Simulation summary

| compound | space group | system | functional | remark | result | lab value |
|---|---|---|---|---|---|---|
| hexagonal V$_2$CrB$_6$ | P6/mmm, #191 | - | HSE | doubtful: it includes the strain energy of another functional's geometry | enthalpy of formation -0.61 eV atom⁻¹ | - |
| tetragonal LaZrGe | I4/mmm, #139 | Bi$_\text{Ge}$ center, 1-in-10 replacement | GGA-PBEsol | - | substitutional energy 0.22 eV | - |
| monoclinic Rh$_2$AsBi | P2$_1$/c, #14 | (100) facet, 7.6 Å thick | HSE | doubtful: it includes the strain energy of another functional's geometry | specific surface energy 0.64 J m⁻² | - |
| trigonal RbKZn$_2$P$_2$ | P$\bar{3}$m1, #164 | (11$\bar{2}$0) facet, 10.1 Å thick | PBEsol+D3 | - | E$_{vac}$ − E$_{VBM}$ 3.71 eV | - |
| monoclinic In$_2$AlBSb$_4$ | Cm, #8 | (010) facet, 8.6 Å thick | HSE | - | CBM depth below vacuum 3.95 eV | - |
| HfSSe | C2/c | sheet, 1 layer | r2SCAN+D3(BJ) | doubtful | effective mass of electrons 0.41 m_0 | - |
| hexagonal Ti$_2$RuAl$_3$ | P6$_3$/mmc, #194 | V$_\text{Al}$[0] center, 36-atom supercell, referenced to the pure elements | r2SCAN+SOC | - | formation energy 2.55 eV | - |
| monoclinic Na$_2$Ga$_2$O$_2$SSe | Pm, #6 | - | LDA | - | theoretical largest eigenvalue gap in the neighborhood of the Fermi level 2.188 eV; theoretical ε(lowest unoccupied) − ε(highest occupied) 2.188 eV | - |
| trigonal VMo$_2$CrN$_4$ | P3m1, #156 | (11$\bar{2}$0) facet, 4.2 Å thick | r²SCAN | - | nearest-neighbor distance averaged over all atoms 1.953 Å; film thickness (nucleus to nucleus) 2.767 Å; shortest interatomic distance 1.827 Å | - |
| trigonal LaCrP$_2$O$_8$ | P$\bar{3}$, #147 | V$_\text{P}$[0] center, 36-atom host supercell | GAM | - | net spin magnetic moment per cell 4 μB; maximum atom-resolved spin moment 1.638 μB | - |
| Ga3AlP2Sb2 | P3m1 | (11-20) surface, 6.1 Å film | HSE | doubtful: it includes the strain energy of another functional's geometry | specific surface energy 0.52 J m⁻² | - |
| tetragonal TaV$_3$O$_{10}$ | P$\bar{4}$m2, #115 | - | PET-OMat-S+D3(BJ) (machine-learned potential) | - | isotropic shear modulus μ (Hill approximation) 33.95 GPa; polycrystalline Young's modulus (Hill) 85.34 GPa; elastic stiffness c11 196.7 GPa; elastic stiffness c12 67.33 GPa; elastic stiffness c13 32.09 GPa; elastic stiffness c33 40.19 GPa | - |
| rhombohedral platinum sesquisulfide (Pt$_2$S$_3$) | R$\bar{3}$m, #166 | - | rVV10 | - | electronic density of states near the Fermi level (within about 0.4 eV) 0.273 states/eV per atom | - |
| IrPd2Te6 | P-31m | neutral Te vacancy, 27-atom cell | r²SCAN | - | average nearest-neighbor outward relaxation at the defect site 0.093 Å; maximum host-atom displacement 0.124 Å | - |
| rock-salt ThGe | - | In$_\text{Ge}$ center, 1-in-16 replacement | r²SCAN | - | lattice parameter a 6.108 Å; ⟨d$_{NN}$⟩ (dopant site, 6-fold coordination) 3.148 Å; relative variation of the volume per atom 0.877 % | - |
| monoclinic BaSr$_3$N$_2$FBr | P2/m, #10 | - | GGA-PBEsol | - | V/N 22.2 Å³ per atom | - |
| tetragonal Fe$_2$Al | I4$_1$/amd, #141 | - | r2SCAN+rVV10 | doubtful: it includes the strain energy of another functional's geometry | enthalpy of formation -0.17 eV atom⁻¹ | - |
| tetragonal Ca$_2$Pd$_3$Al$_4$Ge | P$\bar{4}$m2, #115 | Sr$_\text{Ca}$ center, 1-in-8 replacement | r²SCAN | - | electronic density of states near the Fermi level (within about 0.4 eV) 0.436 states/eV per atom | - |
| wurtzite gallium phosphide | P6$_3$mc, #186 | (11$\bar{2}$0) facet, 5.7 Å thick | r²SCAN | - | E$_{vac}$ − E$_{VBM}$ 5.91 eV | GaP (F-43m): ionisation energy 6.05 eV |
| Zr2SnTiTe8 | C2/m | - | SCAN+rVV10 | doubtful: it includes the strain energy of another functional's geometry | Zr$_3$TiTe$_8$–Sn$_3$TiTe$_8$ mixing energy (R$\bar{3}$m endmembers as reference) 21.62 meV/atom | - |
| tetragonal Mg$_3$HfPd$_4$ | P4/mmm, #123 | - | PET-OMat-S (machine-learned potential) | - | elastic stiffness c44 50.46 GPa; Poisson's ratio (Hill) 0.397 | - |
| monoclinic Ba$_4$Hg$_2$AsP$_3$ | Cm, #8 | - | GGA-PBEsol | doubtful: the gap is so narrow that the bands may be inverted | harmonic average of the effective mass of holes over crystal directions 0.244 m_0 | - |
| tetragonal MgNiSi | P4/nmm, #129 | Mg$_\text{i}$[0] center, 48-atom supercell, referenced to the pure elements | LDA | doubtful: it includes the strain energy of another functional's geometry | formation energy 1.18 eV | - |
| CmAs | Fm-3m | - | OFR2 | - | net magnetic moment μ 3.48 μ_B/atom | - |